Computed values

Compound & Space group & Method & Height above the crystal of the lowest other structure that a search finds, as a learned potential, and not DFT, relaxes both [meV per atom] \\
\hline
hexagonal Ga2ZnAu2 & P63/mmc & a learned potential & 1 \\